First-principles data

| crystal | space group | case | theory | remark | result |
|---|---|---|---|---|---|
| Ba3Mg2 | P-3m1, #164 | - | r²SCAN | - | mean density of states in a window of roughly ±0.2 eV centred on EF 1.268 states/eV per atom; direction-averaged Drude plasma frequency 2.560 eV; ωp (basal plane) 2.556 eV; unscreened plasma frequency along c 2.568 eV; bulk resistivity × MFP, directional mean 24.35 10⁻¹⁶ Ω m²; bulk resistivity × MFP, basal plane 24.76 10⁻¹⁶ Ω m² |
| K2Al2Se3Te | C2, #5 | - | SevenNet-0+D3(BJ) (machine-learned potential) | - | volume 29.1 Å^3/atom |
| NiIn2 | Fm-3m, #225 | - | SevenNet-l3i5 (machine-learned potential) | without LO-TO splitting | top zone-centre optical mode 136 cm-1 |
| Hf2NiAl | Pmm2, #25 | - | PBEsol | - | lowest zone-center optical phonon frequency (negative if imaginary) 66.06 cm-1 |
| Al2BP2As | I-4m2, #119 | -1.6% biaxial strain in the (001) plane | DSH | - | calculated E_gap 1.54 eV |
| InGa4Sb5 | R3m, #160 | -1.2% biaxial strain in the (0001) plane | HSE06 | - | calculated minimum vertical band gap 0.467 eV; strain energy 3.261 meV atom⁻¹; ⟨σ∥⟩ (tension positive) -1.470 GPa |
| magnesium metavanadate | C2/m, #12 | -1.2% uniaxial strain along [100] | PBEsol | doubtful: a label or description may not fit the structure that was computed | static εr 11.9 |
| NbIrSn | F-43m | -0.8% biaxial strain in the (001) plane | optB86b-vdW | - | calculated E_gap 0.60 eV |